Computed values

| crystal | space group | theory | remark | average electronic part of the relative permittivity | zero-frequency electronic refractive index (directional average) |
|---|---|---|---|---|---|
| half-Heusler TiNiSi | - | PBE | doubtful | 21.64 | 4.652 |
| BaSrCd4P4 | #12 | PBEsol | doubtful | 12.12 | 3.481 |
| HfZrTi2O8 | #6 | PBEsol | - | 6.012 | 2.452 |
| wolframite-type ScNbO4 | P2/c | PBE | - | 5.413 | 2.326 |